{"formula": "PdCoNiAuIn6", "sg": "Pm", "case": "+3% biaxial strain in the (001) plane", "xc": "DFT (r2SCAN)", "volume [Å³ per atom]": 20.0}
{"formula": "PbSnCuSe3", "sg": "P21/m", "xc": "DFT (PBEsol)", "density of states within about 0.4 eV of the Fermi level [states/eV per atom]": 0.369}
{"formula": "WMn2Zn", "sg": "P4/mmm", "xc": "DFT (PBEsol)", "net moment [μB per atom]": 0.44}
{"formula": "Pd2CoSn4", "sg": "C2/m", "xc": "DFT (r2SCAN)", "shortest distance from Pd to its first shell of neighbours [Å]": 2.695, "longest distance from Pd to its first shell of neighbours [Å]": 3.371}
{"formula": "MgAl2O4 spinel", "case": "uniaxially strained by +1.5% along [111]", "xc": "DFT (PBEsol)", "remark": "doubtful: the k-mesh, or the interpolation on it, may be too coarse", "onset of strong absorption (10 per μm) [eV]": 5.732}
{"formula": "TiPt3Se6Te2", "sg": "P3m1", "case": "same cell size and shape as HfPt3Se6Te2", "xc": "HSE12", "calculated band gap [eV]": 0.00}
{"formula": "Fe2TeSeS2", "sg": "Pm", "case": "biaxially strained by +3% in the (100) plane", "xc": "DFT (PBEsol)", "volume [Å³ per atom]": 16.5}
{"formula": "SrTiSb2", "sg": "R-3m", "xc": "RPA@r2SCAN", "energy of formation [eV per atom]": -0.76}
{"formula": "Ba4Ni", "sg": "Fdd2", "case": "(001) biaxial strain, ε∥ = +2%, ε⊥ = 0", "xc": "PET-OMat-S (machine-learned potential)", "energy relative to the unstrained cell [meV/atom]": 3.918, "mean in-plane stress, positive in tension [GPa]": 0.495}
{"formula": "KRuO3", "sg": "P21/c", "xc": "OFR2", "remark": "doubtful", "largest spin moment on one atom [μB]": 0.607}
{"formula": "MgZrAu", "sg": "P4/nmm", "xc": "EAM (force field)", "lowest optical phonon at the zone centre (negative if imaginary) [cm⁻¹]": 60.70}
{"formula": "Sc3Ti3FeBiSb", "sg": "P-62m", "xc": "SevenNet-0 (machine-learned potential)", "shear modulus (Hill average) [GPa]": 25.20, "Young's modulus (Hill average) [GPa]": 67.53, "highest zone-centre vibration of the computed cell [cm⁻¹]": 334.9, "energy relative to the P-6 order [meV/atom]": 0.736, "Poisson's ratio (Hill average)": 0.340, "longitudinal speed of sound in a polycrystal [km/s]": 4.129}